With r2SCAN+rVV10, we obtain for the (010) surface of ZrS3 in Cmcm (ending in 2 S over Zr) an out-of-plane displacement of outer sulfur atoms (positive away from the slab centre) of 0.01 angstrom.
Calculations on the (101) facet of Ba₂PdGa₁₀ in I4/mmm (top layer Ga, then Ga, Ga, Ga and Ba) with DFT (r2SCAN) yield an out-of-plane displacement of outer gallium atoms (positive away from the slab centre) of -0.15 angstrom.
Calculations on the (V(Ge)–Fᵢ) defect complex in zinc blende SiGe (ordered alloy phase) with hybrid DFT (HSE06) (remark: v_Ge–F_i(0) can rearrange into a lower defect; v_Ge–F_i can rearrange into a lower defect; v_Ge(0) can rearrange into a lower defect; F_i can rearrange into a lower defect) yield a binding energy for neutral defects (energy released on pairing) of 2.88 eV.
Calculations on the (101̄0) facet of PdAuBi₂ in P3̄m1 (top layer Bi, then PdAu) with DFT (r2SCAN) yield a work function Φ of 4.26 eV.
With hybrid DFT (HSE06), we obtain for the (Mg(Hf)–Ta(Hf)) defect complex in monoclinic hafnium oxide (remark: the host may rearrange around Mg_Hf–Ta_Hf(+1)) a magnetic moment (q = +1) of 0 μ_B.
Calculations on the (11-20) surface of BiZn2SbO6 in R3 (ending in O over 2 O and BiZn2Sb, from the bulk band edges) with DFT (r2SCAN) yield an ionization potential of 6.71 eV.
With DFT (r2SCAN), we obtain for the (101̄1) facet of HoCd₂ in P6/mmm (top layer Cd, then Ho) an out-of-plane displacement of outer cadmium atoms (positive away from the slab centre) of -0.18 angstrom.
With DFT (r2SCAN), we obtain for the (010) surface of Cu3POSe3 in Cm (ending in Cu over Se, from the bulk band edges) an ionization potential of 5.27 eV.
With hybrid DFT (HSE06), we obtain for Sb(Se) in BiRuSe in P2₁/c a (0/-1) CTL above the VBM of 0.00 eV and a (0/-1) CTL below the CBM of 0.94 eV.
Calculations on N(Se) in Cu₂HgSiSe₂S₂ in Fmm2 with hybrid DFT (HSE06) (remark: further charges may be stable) yield a (0/-1) CTL above the VBM of 0.46 eV and a (0/-1) CTL below the CBM of 0.85 eV.
With r2SCAN with HSE06 band edges, we obtain for Prᵢ in Pr₂O₂Te (praseodymium oxytelluride) in I4/mmm (at the allowed chemical potentials that minimize its formation energy) an E_form (EF at midgap) of 4.59 eV.
With r2SCAN with HSE06 band edges, we obtain for V(B) in Sr₇Zr(BO₃)₆ in R3̄ a number of singly occupied orbitals in the +2 charge state of 1, a number of singly occupied orbitals in the +1 charge state of 0.00, a number of singly occupied orbitals in the 0 charge state of 1, a number of singly occupied orbitals in the -1 charge state of 0.00 and a number of singly occupied orbitals in the -3 charge state of 0.00.